DFT results

crystal & symmetry & theory & remark & formation energy [eV per atom] \\
\hline
ordered Mg0.2Cd0.8Se & I-4 & PBEsol+D3(BJ) & doubtful: it includes the strain energy of another functional's geometry & -0.6 \\
Ti4SbN2S & P-6m2 & PBEsol & - & -1.5 \\